DD-PBE0 on r²SCAN geometries predicts that an Au atom inserted into amorphous SiO2 (+1 charge state, Fermi level at the middle of the gap, averaged over supercells using the most stable site in each) (remark: not checked against measurements; a learned potential made the glass) has a solution energy (against a free Au atom) of -0.57 eV.
r2SCAN gives an Mo atom inserted into amorphous ZrSiO4 (charge state 0, averaged over the lowest-energy site in each cell) (remark: not checked against measurements; a learned potential made the glass) a solution energy (against bulk Mo) of 3.49 eV and a solution energy (against a free Mo atom) of -2.13 eV.